Simulation summary

TiSiO4 (P21); PBEsol; formation energy -2.9 eV per atom
tetragonal cesium tin bromide, +3% (001) biaxial strain; r2SCAN; strain energy per atom 7.727 meV per atom; mean biaxial stress (tension positive) 1.085 GPa
orthorhombic AuCu₄Mg₃Zn (#42); optB86b-vdW (remark: doubtful: it includes the strain energy of another functional's geometry); formation energy -0.1 eV per atom
trigonal Sn₃Ge₂Si₇ (#156), +2% (112̄0) biaxial strain, out-of-plane dimension fixed; r²SCAN+SOC; strain energy per atom 10.57 meV per atom; mean biaxial stress (tension positive) 3.382 GPa
rhombohedral TiMoSi₆C₈ (#160), at 10 GPa; PET-OMat-S (machine-learned potential); atomic volume 11 Å³/atom
spinel CoNi2O4 (Fd-3m); r2SCAN; net spin moment 0.7 Bohr magnetons per atom
tetragonal LuNiGa₅ (#123), +3% (001) biaxial strain; r2SCAN; atomic volume 17 Å³/atom
SrEu4Mg (P4/mmm); PBEsol; compression modulus 17 GPa